Computed values

According to LAK on r2SCAN geometries, AlAs (F-43m) with Se on 3.12% of the As sites (6.8×10²⁰ cm⁻³) (periodic array of neutral dopants, at the undoped r2SCAN lattice, no spin-orbit coupling) (remark: the same calculation in HSE06 missed its lab check) has a calculated electron-induced band gap change in the pristine host (jellium model, equal carrier density) of -0.002 eV, a m*_opt (undoped host + jellium, same electron concentration) of 0.433 m_0 and an unscreened Drude plasma energy with the dopants replaced by jellium at the same free-electron density of 1.48 eV.
According to LAK on r2SCAN geometries, Pmc2₁ MgZnO₂ with an W-for-Mg substitution level of 3.12% (6.6×10²⁰ cm⁻³) (chemically ordered alloy, supercell of neutral dopants, lattice constants from undoped r2SCAN, m dopant site, SOC not included) (remark: the same calculation in HSE06 missed its lab check; another form is close in energy, and other methods may prefer it) has a calculated electron-induced band gap change in the pristine host (jellium model, equal carrier density) of -0.004 eV, an optical band gap widening (undoped host, same electron concentration, jellium background) of 0.742 eV, a m*_opt (undoped host + jellium, same electron concentration) of 0.440 m_0 and an unscreened Drude plasma energy with the dopants replaced by jellium at the same free-electron density of 1.44 eV.
At the TASK on r2SCAN geometries level, InGaZnO4 (R3m) with Zr on 4% of the Zn sites (4.9×10²⁰ cm⁻³) (crystal with Ga and Zn in separate layers, periodic array of neutral dopants, at the undoped r2SCAN lattice, no spin-orbit coupling) (remark: the same calculation in HSE06 missed its lab check) shows a calculated electron-induced band gap change in the pristine host (jellium model, equal carrier density) of -0.027 eV, an optical band gap widening (undoped host, same electron concentration, jellium background) of 1.041 eV, a m*_opt (undoped host + jellium, same electron concentration) of 0.417 m_0 and an unscreened Drude plasma energy with the dopants replaced by jellium at the same free-electron density of 1.80 eV.
At the LAK on r2SCAN geometries level, GaAlAs2 (P-4m2) with Si on 3.12% of the Ga sites (3.4×10²⁰ cm⁻³) (ordered alloy, periodic array of neutral dopants, at the undoped r2SCAN lattice, no spin-orbit coupling) (remark: the same calculation in HSE06 missed its lab check) shows a calculated electron-induced band gap change in the pristine host (jellium model, equal carrier density) of -0.002 eV.
At the TASK on r2SCAN geometries level, cubic SrTiO₃:H (Pm-3m) with H_O on 1.23% of O sites, 6.2×10²⁰ cm⁻³ (neutral dopants on a regular lattice, r2SCAN cell of the dopant-free crystal, SOC off) (remark: the same calculation in HSE06 missed its lab check) shows a calculated electron-induced band gap change in the pristine host (jellium model, equal carrier density) of 0.059 eV, a m*_opt (undoped host + jellium, same electron concentration) of 0.746 m_0 and an unscreened Drude plasma energy with the dopants replaced by jellium at the same free-electron density of 1.07 eV.
According to TASK on r2SCAN geometries, phosphorus-doped ZnTe (F-43m) with a dopant concentration of 5.6×10²⁰ atoms/cm³ (3.12% of the tellurium replaced) (periodically repeated neutral impurity, at the pure host's r2SCAN+rVV10 lattice constants, SOC not included) (remark: the same calculation in HSE06 missed its lab check) has a calculated band gap change of the undoped host at the same hole concentration in a jellium background of 0.012 eV, an optical band gap widening (undoped host, same hole concentration, jellium background) of 0.293 eV, an optical effective mass of the undoped host with the same number of holes in a jellium background of 0.520 m_0 and an unscreened plasma energy Ep of the host crystal with the same hole density compensated by jellium instead of dopant ions of 1.21 eV.
According to r²SCAN, bromine-doped ZnTe (F-43m) with a dopant concentration of 5.6×10²⁰ atoms/cm³ (3.12% of the tellurium replaced) (periodically repeated neutral impurity, at the pure host's r2SCAN+rVV10 lattice constants, SOC not included) (remark: the same calculation in HSE06 missed its lab check) has a calculated electron-induced band gap change in the pristine host (jellium model, equal carrier density) of -0.008 eV.
According to HSE06 on r2SCAN geometries, GaSb (F-43m) with 6.25% of the Ga atoms replaced by Si (1.1×10²¹ cm⁻³) (periodically repeated neutral impurity, at the pure host's r2SCAN+rVV10 lattice constants, SOC not included) (remark: this method missed its lab check) has a calculated electron-induced band gap change in the pristine host (jellium model, equal carrier density) of -0.010 eV.
According to HSE06 on r2SCAN geometries, the P63mc phase of InN incorporating 2.0×10²¹ Te atoms per cm³ in place of 6.25% of its N atoms (neutral dopants on a regular lattice, r2SCAN cell of the dopant-free crystal, SOC off) (remark: this method missed its lab check) has a calculated electron-induced band gap change in the pristine host (jellium model, equal carrier density) of -0.182 eV, an optical band gap widening (undoped host, same electron concentration, jellium background) of 2.281 eV, a m*_opt (undoped host + jellium, same electron concentration) of 0.514 m_0 and an unscreened Drude plasma energy with the dopants replaced by jellium at the same free-electron density of 2.32 eV.